Calculated properties

Within PBEsol on HSE06 geometries, the Y-N pair (YAl–NO) in alpha-aluminum(III) oxide (charge 0, spin 1/2, about C1 symmetry, nucleus: O with 4 Al at 1.86 to 1.97 Å, 2.62 Å from the atom with the most spin) is found to have an isotropic ¹⁷O hyperfine coupling a of -7.21 MHz, an axial ¹⁷O hyperfine coupling b (A∥ = a + 2b) of -7.93 MHz, a quadrupole coupling eQVzz/h of ¹⁷O of 1.99 MHz and a net spin on the atom (in its Voronoi cell) of 0.047 electrons.

The Sr-Sr pair (SrHf–SrHf) in hafnium(IV) oxide (HfO₂) (Pca2₁, orthorhombic) (charge -1, spin 1/2, about C1 symmetry, nucleus: O with 1 O at 2.06 Å, 2 Hf at 2.09 to 2.10 Å and 1 Sr at 2.33 Å, with the most spin) was studied in DFT-HSE06 (remark: the electron may be partly the host's own), where its isotropic ¹⁷O hyperfine coupling a equals -57.9 MHz, its axial ¹⁷O hyperfine coupling b (A∥ = a + 2b) equals -98.2 MHz, its quadrupole coupling eQVzz/h of ¹⁷O equals -10.1 MHz, its field-gradient asymmetry η equals 0.35, its net spin on the atom (in its Voronoi cell) equals 0.605 electrons and its net s spin on the atom (in its PAW sphere) equals 0.011 electrons.